With rMS-RPBEl, we obtain for orthorhombic Mo4SiCN2 (space group Pmm2) a volume of 11.4 Å³ per atom. With r2SCAN, we obtain for tetragonal ordered GaAs0.4Sb0.6 (space group I-4m2) a volume of 26.3 Å³ per atom.